First-principles data

At the PBEsol ΔSCF on r2SCAN+rVV10 geometries level, a surface Hf atom (bonded to 6 O, and to N of the adsorbate; 2.0 Å below the adsorbate-free surface's top heavy atom) beside intact adsorbed SiH2(NMe2)2 on hydroxylated monoclinic HfO$_{2}$(-111) surface (2.3 terminal OH/nm², 2.3 bridging OH/nm²) (coverage 0.76 per nm²) (remark: its lab check passed, but had no case like this; a bond of the surface opens; less sure for a transition metal in a compound) shows a XPS chemical shift of Hf 4f7/2 from the substrate component of 0.35 eV. According to rev-vdW-DF2, HfBr adsorbed on Hf/N-terminated HfN(100) has a d$_{min}$(Hf–N), adsorbate Hf to surface N of 2.06 Å, a shortest Hf-Hf bond length at the adsorbate/surface interface of 3.08 Å, a d$_{min}$(Br–Hf), adsorbate Br to surface Hf of 2.85 Å and a Hf–Br bond distance in the adsorbate of 2.64 Å. At the HSE06-D3(BJ)//r2SCAN+rVV10 with a CCSD(T) cluster correction level, the reaction O-H* + InMe3 → O-InMe2* + CH4 (first ligand exchange) on dried amorphous SiO2, with strained, exposed Si and 1.4 free OH per nm² (1.45 nm² cell) (remark: not checked against measurements; one patch of a glass that a learned potential made) shows an overall reaction energy ΔE (isolated reactants → isolated products) of -1.76 eV, a net energy change for adsorption plus surface reaction, starting from separated reactants and excluding product desorption of -1.91 eV and a gaseous product desorption energy of 0.15 eV. At the r2SCAN+rVV10 level, the reaction H(g) + F* → HF(g) (abstraction by a radical) at a surface C atom on diamond (111) (H-terminated apart from the reacting site) (a neighbouring C bears H, 0.88 nm² cell) (remark: this method missed its lab check on barriers) shows a barrier height referenced to the adsorbed state of 0.67 eV, an apparent activation energy (TS relative to the separated reactants) of 0.63 eV, a reverse activation energy from the adsorbed products of 1.56 eV and an overall kinetic barrier for reaction and desorption (largest cumulative climb between any state and a later one) of 0.67 eV.